{"formula": "CH3NC adsorbed on the Cu(111) surface", "xc": "rev-vdW-DF2", "minimum adsorbate–surface C–Cu distance [Å]": 1.97, "longest intra-adsorbate C-N bond length [Å]": 1.43, "longest intra-adsorbate C-H bond length [Å]": 1.11}